Computed values

* InAl2Sb3(33-1) surface (space group Cc, No. 9): r2SCAN+rVV10 surface energy σ 0.7 J/m2
* CuZnTiO4 (space group Imma, No. 74): HSE06, on the structure from r2SCAN+U, of the electrons alone, at long wavelengths n 2.168, birefringence magnitude 0.180